Simulation summary

Crystal  Method  Remark  ΔE of reaction with adsorbates at infinite separation [eV]
the reaction cyclo[CCHCHCHCHCH]* → CHCHCHCHCHC* on Si-terminated C49-TiSi2(021) (axes a < c < b)  rev-vdW-DF2  not checked against measurements  0.36